DFT results

Calculations on a neutral native copper interstitial in tetragonal MnCuTe₂ (P4̄m2) (supercell size: 32 atoms, reference: pure elements) with optPBE-vdW (remark: doubtful: it includes the strain energy of another functional's geometry) yield a formation energy of 0.1 eV.
With DFT (PBEsol), we obtain for a neutral Ti interstitial in Ba2TiNbO6 (P4/mmm) (30-atom cell, from the pure elements) (remark: doubtful: two programs disagree under PBEsol) a formation energy of 4.6 eV.
With HSE06 hybrid DFT, we obtain for neutral germanium on the nickel site (site 2 of 4) in monoclinic Ni₅Ti₅Ge₆ (Pm) (supercell size: 32 atoms, reference: pure elements) (remark: doubtful: it includes the strain energy of another functional's geometry) a formation energy of 0.4 eV.
With PET-OMat-S (machine-learned potential), we obtain for a neutral selenium vacancy in tetragonal lithium aluminum selenide (I4̄2d) (supercell size: 32 atoms, reference: pure elements) a formation energy of 3.2 eV.
Calculations on a neutral lithium vacancy in tetragonal Li₂HOCl (P4mm) (supercell size: 40 atoms, reference: pure elements) with HSE06+D3(BJ) (remark: doubtful: it includes the strain energy of another functional's geometry) yield a formation energy of 5.8 eV.
With MACE-MPA-0 (machine-learned potential), we obtain for a neutral silicon vacancy (site 1 of 6) in monoclinic ordered Sn₀.₁₂₅Si₀.₃₇₅Ge₀.₅ (Pm) (supercell size: 32 atoms, reference: pure elements) a formation energy of 1.6 eV.
Calculations on a neutral phosphorus vacancy (site 2 of 4) in orthorhombic ordered In₀.₄Ga₀.₆P₀.₈As₀.₂ (Imm2) (supercell size: 30 atoms, reference: pure elements) with DFT-LDA (remark: doubtful: it includes the strain energy of another functional's geometry) yield a formation energy of 2.5 eV.
With DFT-LDA, we obtain for a neutral Sb-on-Ga antisite (next to 1 P and 3 Sb) in Ga3Al2P2Sb3 (R3m) (30-atom cell, from the pure elements) (remark: doubtful: it includes the strain energy of another functional's geometry) a formation energy of 1.9 eV.
Calculations on a neutral carbon vacancy in trigonal HfSrB₂C₂ (P3̄m1) (supercell size: 24 atoms, reference: pure elements) with LAK (remark: doubtful: it includes the strain energy of another functional's geometry) yield a formation energy of 3.1 eV.
Calculations on a neutral lanthanum vacancy (next to 1 As, 2 Bi and 3 Te) in triclinic Bi₂La₆AsTe₃ (P1̄) (supercell size: 36 atoms, reference: pure elements) with HSE06 hybrid DFT (remark: doubtful: it includes the strain energy of another functional's geometry) yield a formation energy of 2.8 eV.
Calculations on a neutral silicon vacancy (next to 1 Pd, 6 Ru and 2 Zr) in orthorhombic PdRu₃Zr₂Si₃ (Amm2) (supercell size: 36 atoms, reference: pure elements) with r2SCAN+SOC (remark: doubtful: it includes the strain energy of another functional's geometry) yield a formation energy of 2.4 eV.
Calculations on a neutral native phosphorus interstitial in orthorhombic In₇NP₃As₃ (Imm2) (supercell size: 28 atoms, reference: pure elements) with PET-OMat-S (machine-learned potential) yield a formation energy of 2.3 eV.
With r2SCAN meta-GGA, we obtain for neutral copper on the germanium site in monoclinic Cu₂GeSTe₂ (Cm) (supercell size: 30 atoms, reference: pure elements) a formation energy of 0.1 eV.
Calculations on a neutral arsenic vacancy (site 3 of 3) in rhombohedral Al₄Ga₃As₇ (R3) (supercell size: 28 atoms, reference: pure elements) with DFT (PBEsol) yield a formation energy of 3.9 eV.
With r2SCAN meta-GGA, we obtain for a neutral Zn vacancy (site 1 of 3) in Mg3La2Zn3 (R3m) (32-atom cell, from the pure elements) a formation energy of 0.7 eV.
With r2SCAN meta-GGA, we obtain for a neutral fluorine vacancy in tetragonal CuPdTl₂F₆ (I4/mmm) (supercell size: 30 atoms, reference: pure elements) (remark: doubtful: it includes the strain energy of another functional's geometry) a formation energy of 2.9 eV.